OsOF₄ (#19) by r²SCAN+rVV10 -> mean Bader basin volume (Os) 10.3 Å³, mean Bader basin volume (O) 14.4 Å³, mean Bader basin volume (F) 13.7 Å³
Fr₂SrF₄ (#139) by DFT (r2SCAN) -> mean Bader basin volume (Fr) 41.4 Å³, mean Bader basin volume (Sr) 16.2 Å³, mean Bader basin volume (F) 18.1 Å³
Ag₂InGaSe₄ (#82) by r²SCAN+rVV10 -> mean Bader basin volume (Ag) 23.6 Å³, mean Bader basin volume (In) 21.0 Å³, mean Bader basin volume (Ga) 14.7 Å³, mean Bader basin volume (Se) 31.3 Å³
SrCuMnSe₃ (#11) by DFT (r2SCAN) -> mean Bader basin volume (Sr) 19.2 Å³, mean Bader basin volume (Cu) 13.1 Å³, mean Bader basin volume (Mn) 11.7 Å³, mean Bader basin volume (Se) 30.7 Å³
Sn2(SO4)3 (P-1) by DFT (r2SCAN) -> mean Bader basin volume (Sn) 16.0 Å³, mean Bader basin volume (S) 3.5 Å³, mean Bader basin volume (O) 15.3 Å³
Mn₅GeSi₂ (#38) by DFT (r2SCAN) -> mean Bader basin volume (Mn) 11.7 Å³, mean Bader basin volume (Ge) 15.9 Å³, mean Bader basin volume (Si) 15.1 Å³
BaPtAuBiSb (#11) by r²SCAN+rVV10 -> mean Bader basin volume (Ba) 26.4 Å³, mean Bader basin volume (Pt) 26.9 Å³, mean Bader basin volume (Au) 25.5 Å³, mean Bader basin volume (Bi) 25.7 Å³, mean Bader basin volume (Sb) 25.4 Å³
D022 VNi3 (I4/mmm) by DFT (r2SCAN) -> mean Bader basin volume (V) 9.1 Å³, mean Bader basin volume (Ni) 11.4 Å³
Tl₃BSeS₂ (#11) by r²SCAN+rVV10 -> mean Bader basin volume (Tl) 29.1 Å³, mean Bader basin volume (B) 5.1 Å³, mean Bader basin volume (Se) 30.3 Å³, mean Bader basin volume (S) 27.7 Å³
MnVP₂O₇ (#5) by r²SCAN+U -> mean Bader basin volume (Mn) 10.8 Å³, mean Bader basin volume (V) 10.7 Å³, mean Bader basin volume (P) 2.7 Å³, mean Bader basin volume (O) 14.0 Å³
Pd₅Cu₃ (#69) by DFT (r2SCAN) -> mean Bader basin volume (Pd) 15.2 Å³, mean Bader basin volume (Cu) 11.3 Å³
BaTa₂F₁₁ (#72) by DFT (r2SCAN) -> mean Bader basin volume (Ba) 24.5 Å³, mean Bader basin volume (Ta) 9.7 Å³, mean Bader basin volume (F) 14.9 Å³
RbTlMoS₄ (#63) by r²SCAN+rVV10 -> mean Bader basin volume (Rb) 28.5 Å³, mean Bader basin volume (Tl) 31.3 Å³, mean Bader basin volume (Mo) 14.8 Å³, mean Bader basin volume (S) 34.6 Å³
Zr₂Ti₂Co₂In₅ (#10) by DFT (r2SCAN) -> mean Bader basin volume (Zr) 15.2 Å³, mean Bader basin volume (Ti) 12.2 Å³, mean Bader basin volume (Co) 16.9 Å³, mean Bader basin volume (In) 24.3 Å³
CsTlGa2Cl8 (R-3) by r²SCAN+rVV10 -> mean Bader basin volume (Cs) 37.4 Å³, mean Bader basin volume (Tl) 33.3 Å³, mean Bader basin volume (Ga) 11.0 Å³, mean Bader basin volume (Cl) 33.7 Å³
LaMg₂Cu₉ (#194) by DFT (r2SCAN) -> mean Bader basin volume (La) 20.2 Å³, mean Bader basin volume (Mg) 6.5 Å³, mean Bader basin volume (Cu) 16.0 Å³
NaSrLaF₆ (#143) by DFT (r2SCAN) -> mean Bader basin volume (Na) 8.8 Å³, mean Bader basin volume (Sr) 15.4 Å³, mean Bader basin volume (La) 16.9 Å³, mean Bader basin volume (F) 14.3 Å³
MgScGaCl₆ (#163) by r²SCAN+rVV10 -> mean Bader basin volume (Mg) 5.5 Å³, mean Bader basin volume (Sc) 9.6 Å³, mean Bader basin volume (Ga) 23.3 Å³, mean Bader basin volume (Cl) 31.6 Å³
Mg₃PtBi (#11) by DFT (r2SCAN) -> mean Bader basin volume (Mg) 7.6 Å³, mean Bader basin volume (Pt) 36.9 Å³, mean Bader basin volume (Bi) 53.7 Å³
YScGa₂ (#38) by DFT (r2SCAN) -> mean Bader basin volume (Y) 17.1 Å³, mean Bader basin volume (Sc) 13.7 Å³, mean Bader basin volume (Ga) 28.6 Å³
ScZn12 (I4/mmm) by DFT (r2SCAN) -> mean Bader basin volume (Sc) 12.7 Å³, mean Bader basin volume (Zn) 14.8 Å³
Ta₂O₅ (#59) by DFT (r2SCAN) -> mean Bader basin volume (Ta) 9.3 Å³, mean Bader basin volume (O) 15.1 Å³
MoFeRuZn (#216) by DFT (r2SCAN) -> mean Bader basin volume (Mo) 14.5 Å³, mean Bader basin volume (Fe) 11.8 Å³, mean Bader basin volume (Ru) 16.8 Å³, mean Bader basin volume (Zn) 11.5 Å³
K₂SbF₆ (#136) by DFT (r2SCAN) -> mean Bader basin volume (K) 20.4 Å³, mean Bader basin volume (Sb) 11.6 Å³, mean Bader basin volume (F) 18.5 Å³